Simulation summary

At the r2SCAN level, the O vacancy in alpha-Al2O3 (ground-state configuration in each charge state) (remark: not checked against measurements) shows a lowest eigenvalue of the elastic dipole tensor in charge state 0 (positive for lattice expansion) of -3.5 eV, a median of the three elastic dipole tensor eigenvalues for the defect with charge 0 (positive when the crystal tends to expand) of -1.0 eV and a P1 in the 0 charge state (elastic dipole principal values ordered P1 ≥ P2 ≥ P3, positive for dilatation of the crystal) of -0.4 eV.